Calculated properties

| Formula | Space group | Functional | Result |
|---|---|---|---|
| CaCr2O9P2 | #62 | r2SCAN+U | NV (300 K) 6.9e+20 cm^-3; splitting between the top valence band and the next same-spin band 0.00 eV; absolute VBM↑–VBM↓ separation 1.55 eV |
| ZnIrRhSc | #47 | r2SCAN | DOS(EF) 0.36 per eV per atom |